First-principles data

HSE06 predicts that MoB6O12 [R-3] has a calculated band gap of 3.93 eV. r2SCAN gives a (100) slab of α-cristobalite germanium dioxide a surface energy of 1.19 J/m2. r2SCAN gives a (01-13) slab of Ho2ScHfRe4Os4 [P3m1, #156] a surface energy of 2.58 J/m2. r2SCAN+rVV10 gives Cu3Mg2SbO6 [C2/m, #12] an energy of formation of -1.73 eV/atom. r2SCAN gives Nb2Ag2Hg7Pb5S4 [Pm] a volume of 24.8 Å³/atom. r2SCANh gives Li2Mo3Se4 [P1, #1] an energy of formation of -0.94 eV/atom. r2SCAN gives titanium diarsenide (TiAs2) [I4/mcm, #140] a density of 6.41 g/cm³, an energy above competing phases of 53 meV/atom, a cohesive energy of 4.13 eV/atom and a states at Fermi level of 0.17 per eV per atom. r2SCAN+rVV10 predicts that Ga4AsP3 [P-43m] has a calculated band gap of 1.51 eV. In the lab, GaP0.75As0.25 (alloy, F-43m) shows a band gap of 2.12 eV (300 K, indirect, single-crystal epitaxial film, optical measurement). r2SCAN gives Cu2ZnMo2O8 [P2_1/c, #14] a calculated band gap of 1.55 eV. r2SCAN gives Ba3La2Sc5O13 [P4/mmm, #123] a bulk modulus of 134 GPa. HSE06 gives Pb12HgZr11O36 [P1, #1] a volume of 14.6 Å³/atom. r2SCAN+rVV10 gives AgCdInSe3 [Cm, #8] a density of 5.67 g/cm³, an energy above competing phases of 14 meV/atom and a cohesive energy of 3.10 eV/atom. r2SCAN predicts that Ti2Si3As [I-4m2] has a volume of 14.9 Å³/atom. r2SCAN gives a (100) slab of Ta3Co2Si [Fd-3m, #227] a surface energy of 2.93 J/m2. r2SCAN predicts that Mg3Al2Si3O12 [Ia-3d] (gap: HSE06, wavelength: 589, thickness: 500) has a calculated Kane energy of the transition across the least direct gap of 0.00 eV. r2SCAN gives CuAu5In [P2_1/m, #11] (slab: large) an adsorption energy of H by r2SCAN of -0.06 eV, an adsorption energy of CO by r2SCAN of -0.74 eV and an adsorption energy of H less that of CO by r2SCAN of 0.68 eV.